Simulation summary

Calculations on substitutional Au (Au_Si) in diamond cubic silicon (space group Fd-3m) (charge 0, spin 1/2, about C1 symmetry, nucleus: Si with 3 Si at 2.30 to 2.36 Å and 1 Au at 2.38 Å, 3.95 Å from the atom with the most spin) with DFT-HSE06 (remark: not the lowest state that a search found; the ground state is unsure; rough, as it's sensitive to the k-mesh; the isotropic part lacks core polarization) yield a ²⁹Si A-tensor principal component of least magnitude of -6.97 MHz, a middle principal silicon-29 HFC value by magnitude of -9.47 MHz and a ²⁹Si HF tensor principal value A_ii (largest in magnitude) of -27.7 MHz.